Compound & Space group & Functional & Result \\
\hline
tetragonal K$_2$MnBr$_4$Cl$_2$ & I4/mmm, tetragonal & r2SCAN+U+rVV10 & average Bader charge of K 0.88 e; average Bader charge of Mn 1.51 e; average Bader charge of Br -0.52 e; average Bader charge of Cl -0.60 e \\
orthorhombic ScHf$_2$Ni$_4$Si$_4$ & Immm, orthorhombic & DFT (r2SCAN) & average Bader charge of Sc 1.53 e; average Bader charge of Hf 1.67 e; average Bader charge of Ni -0.62 e; average Bader charge of Si -0.60 e \\
orthorhombic Ni$_2$BiAs & Pbcm, orthorhombic & DFT (r2SCAN) & average Bader charge of Ni 0.01 e; average Bader charge of Bi 0.24 e; average Bader charge of As -0.25 e \\
monoclinic TlUO$_3$F & P2$_1$/m, monoclinic & DFT (r2SCAN) & average Bader charge of Tl 0.86 e; average Bader charge of U 3.07 e; average Bader charge of O -1.05 e; average Bader charge of F -0.77 e \\
Sr2Ag2Sn & C2/c & DFT (r2SCAN) & average Bader charge of Sr 1.34 e; average Bader charge of Ag -0.78 e; average Bader charge of Sn -1.12 e \\
cubic Ba$_4$CrTa$_3$O$_{12}$ & Im$\bar{3}$m, cubic & r2SCAN+U & average Bader charge of Ba 1.57 e; average Bader charge of Cr 1.84 e; average Bader charge of Ta 2.72 e; average Bader charge of O -1.36 e \\
triclinic Sr$_{24}$Ta$_8$O$_{43}$ & P1, triclinic & DFT (r2SCAN) & average Bader charge of Sr 1.58 e; average Bader charge of Ta 2.79 e; average Bader charge of O -1.40 e \\
orthorhombic Ca$_3$Pt$_2$Bi$_3$ & Cmcm, orthorhombic & r2SCAN+rVV10 & average Bader charge of Ca 1.40 e; average Bader charge of Pt -1.36 e; average Bader charge of Bi -0.49 e \\
monoclinic Ag$_2$Au$_3$S$_3$ & C2, monoclinic & r2SCAN+rVV10 & average Bader charge of Ag 0.48 e; average Bader charge of Au 0.13 e; average Bader charge of S -0.44 e \\
triclinic Bi$_4$(BO$_3$)$_4$(O$_2$) & P$\bar{1}$, triclinic & DFT (r2SCAN) & average Bader charge of Bi 2.02 e; average Bader charge of B 2.41 e; average Bader charge of O -1.26 e \\
rhombohedral ScPuO$_4$ & R$\bar{3}$m, rhombohedral & r2SCAN+U & average Bader charge of Sc 2.15 e; average Bader charge of Pu 2.62 e; average Bader charge of O -1.19 e \\
orthorhombic SrZn$_5$Ga$_7$ & Imm2, orthorhombic & DFT (r2SCAN) & average Bader charge of Sr 1.32 e; average Bader charge of Zn -0.04 e; average Bader charge of Ga -0.16 e \\
triclinic CaFe$_4$(PO$_4$)$_4$ & P1, triclinic & r2SCAN+U & average Bader charge of Ca 1.67 e; average Bader charge of Fe 1.74 e; average Bader charge of P 3.89 e; average Bader charge of O -1.51 e \\
trigonal ordered MgTe$_{0.8}$Se$_{0.2}$ & P3m1, trigonal & r2SCAN+rVV10 & average Bader charge of Mg 1.62 e; average Bader charge of Te -1.61 e; average Bader charge of Se -1.66 e \\
Ir2GaAl & P4/mmm & DFT (r2SCAN) & average Bader charge of Ir -1.59 e; average Bader charge of Ga 0.89 e; average Bader charge of Al 2.29 e \\
tetragonal La$_5$Ir$_2$Cu & I4/mcm, tetragonal & DFT (r2SCAN) & average Bader charge of La 1.10 e; average Bader charge of Ir -1.99 e; average Bader charge of Cu -1.52 e \\